Computed values

[DFT-r2SCAN] CaCuBi in P31m, trigonal, neutral Bi on the Ca site (Bi_{Ca}), supercell of 27 atoms: largest host-atom relaxation distance = 0.304 Å
[DFT-r2SCAN] Ag5Hg4P8Cl5 in C2/m, neutral Cu interstitial, 44-atom cell: largest host-atom relaxation distance = 1.063 Å
[DFT-r2SCAN] Ga6N4PAs in P3m1, trigonal, neutral interstitial Ga (Ga_{i}), supercell of 36 atoms (remark: doubtful: the cell, or its vacuum, may be too small for this result): largest host-atom relaxation distance = 2.279 Å
[DFT-r2SCAN] Ge7C in P-43m, neutral Ge vacancy (next to 1 C), 32-atom cell: largest host-atom relaxation distance = 0.375 Å
[r²SCAN+rVV10] Tl3SCl in C2/m, neutral Tl interstitial, 30-atom cell: largest host-atom relaxation distance = 1.263 Å
[DFT-r2SCAN] GeSiC in Cm, neutral C vacancy (site 1 of 2), 36-atom cell: largest host-atom relaxation distance = 1.464 Å
[DFT-r2SCAN] Ta3As in P1, triclinic, neutral interstitial As (As_{i}), supercell of 32 atoms (remark: doubtful: a label or description may not fit the structure that was computed): largest host-atom relaxation distance = 2.923 Å
[DFT-r2SCAN] PtNi5Al6 in Pmmm, orthorhombic, neutral O interstitial (O_{i}), supercell of 24 atoms: largest host-atom relaxation distance = 0.345 Å
[r²SCAN+D3(BJ)] TiBr2I in Amm2, neutral O interstitial, 32-atom cell: largest host-atom relaxation distance = 1.370 Å
[DFT-r2SCAN] Ca5TaN4F2 in Amm2, orthorhombic, neutral N monovacancy (V_{N}) (4-fold site), supercell of 36 atoms: largest host-atom relaxation distance = 0.338 Å
[DFT-r2SCAN] Zn3SSe2 in P3m1, trigonal, neutral H interstitial (H_{i}), supercell of 36 atoms: largest host-atom relaxation distance = 0.528 Å
[DFT-PBEsol] TiCr6P4 in P-6m2, neutral H interstitial, 33-atom cell: largest host-atom relaxation distance = 0.041 Å
[DFT-r2SCAN] Ti3Mo2Ni in P4/mmm, neutral Ni vacancy, 24-atom cell: largest host-atom relaxation distance = 0.059 Å
[DFT-r2SCAN] Ba2P7Br in P21/m, neutral P interstitial, 40-atom cell: largest host-atom relaxation distance = 0.328 Å
[DFT-r2SCAN] TaIr2Ga in P4/mmm, tetragonal, neutral H interstitial (H_{i}), supercell of 32 atoms: largest host-atom relaxation distance = 0.057 Å
[DFT-r2SCAN] CaTi2IrO8 in Cmmm, orthorhombic, neutral O monovacancy (V_{O}) (next to 2 Ti), supercell of 24 atoms: largest host-atom relaxation distance = 0.728 Å
[r²SCAN+rVV10] Pb2Bi2S3Po2 in P-3m1, trigonal, neutral H interstitial (H_{i}), supercell of 36 atoms: largest host-atom relaxation distance = 0.031 Å
[DFT-r2SCAN] Zr2PbO2 in I4/mmm, tetragonal, neutral B interstitial (B_{i}), supercell of 25 atoms: largest host-atom relaxation distance = 0.556 Å
[DFT-r2SCAN] Ga2B3N5 in Cm, monoclinic, neutral N monovacancy (V_{N}) (site 2 of 5), supercell of 30 atoms: largest host-atom relaxation distance = 0.292 Å
[DFT-r2SCAN] Ba3Sc2O7 in I4/mmm, tetragonal, neutral interstitial Ba (Ba_{i}), supercell of 24 atoms: largest host-atom relaxation distance = 0.456 Å
[DFT-r2SCAN] MoSi in P4/nmm, neutral B interstitial, 32-atom cell: largest host-atom relaxation distance = 0.254 Å
[DFT-r2SCAN] LaPd4P2 in P42/mnm, neutral N interstitial, 28-atom cell: largest host-atom relaxation distance = 0.318 Å
[DFT-r2SCAN] Hf5VC2N4 in P3m1, trigonal, neutral N on the C site (N_{C}) (next to 3 Hf and 3 V), supercell of 48 atoms (remark: doubtful: the cells may differ in a second way, such as a distortion that only some of them made, so their differences needn't come from the stated change): largest host-atom relaxation distance = 0.147 Å
[DFT-r2SCAN] CaPtAuAl2 in P4/nmm, tetragonal, neutral N interstitial (N_{i}), supercell of 30 atoms: largest host-atom relaxation distance = 0.448 Å
[DFT-r2SCAN] Zr3Ti4As4 in Immm, neutral Zr interstitial, 33-atom cell: largest host-atom relaxation distance = 1.125 Å
[DFT-r2SCAN] LaZr2NbO8 in C2, monoclinic, neutral O monovacancy (V_{O}) (3-fold site), supercell of 24 atoms: largest host-atom relaxation distance = 0.980 Å
[DFT-HSE06] K3CuC4N4 in R3c, rhombohedral, neutral Li interstitial (Li_{i}), supercell of 24 atoms: largest host-atom relaxation distance = 1.171 Å
[DFT-r2SCAN] Pt8Au in I4/mmm, tetragonal, neutral O interstitial (O_{i}), supercell of 27 atoms: largest host-atom relaxation distance = 0.251 Å
[DFT-r2SCAN] Ba2CaTaO6 in C2/m, monoclinic, neutral interstitial Ba (Ba_{i}), supercell of 30 atoms: largest host-atom relaxation distance = 0.665 Å
[DFT-r2SCAN] LiAcSbH in P3m1, neutral Ac interstitial, 32-atom cell: largest host-atom relaxation distance = 1.154 Å
[DFT-r2SCAN] ZrIn6 in Fm-3m, cubic, neutral H interstitial (H_{i}), supercell of 28 atoms: largest host-atom relaxation distance = 0.313 Å
[DFT-r2SCAN] Hf3Ti2W3C4 in P3m1, neutral C interstitial, 48-atom cell: largest host-atom relaxation distance = 0.158 Å